DFT results

polar orthorhombic (Pca21) ZrO2 with Mg on 3.12% of the cation sites and compensating vacancies on 1.56% of the O sites, clamped to the polar phase's (111) plane at -1% biaxial strain, in its own lowest orientation, one quasi-random Zr31MgO63 cell by r2SCAN+rVV10 -> volume per cation 33.55 Å3, in-plane film stress, averaged over the two in-plane directions (tensile > 0) -3.4 GPa
La+Ta co-substituted HfO₂ with the tetragonal P42/nmc structure (cation-site fractions: 6.25% La, 6.25% Ta), clamped to the polar phase's (001) plane at 0% biaxial strain, in its own lowest orientation, one quasi-random Hf28La2Ta2O64 cell by r2SCAN+rVV10 (remark: the tetragonal cell is distorted, and is tetragonal only on average) -> volume per cation 33.90 Å3, in-plane film stress, averaged over the two in-plane directions (tensile > 0) -1.6 GPa